## HfSnPtS$_6$ (space group P312)
DFT (r2SCAN) results
remark: doubtful: it includes the strain energy of another functional's geometry
formation energy: -0.87 eV per atom